{"formula": "hydroxylated α-quartz SiO2(0001) (9.7 geminal silanols/nm²)", "case": "etch step (*O)SiCl3 + HCl(g) + H2O(g) → *OH + H2O(g) + SiCl4(g) (HCl breaking the last Si-O back bond, with H2O as the proton's relay; once the site has reacted with 1 HCl), cell area 1.44 nm²", "xc": "r²SCAN+rVV10", "remark": "a proton is already shared or passed in the adsorbed state", "zero-point contribution to the activation barrier measured from the adsorbed reactant [eV]": -0.19, "change in zero-point energy on co-adsorption of the two molecules before they react [eV]": 0.23}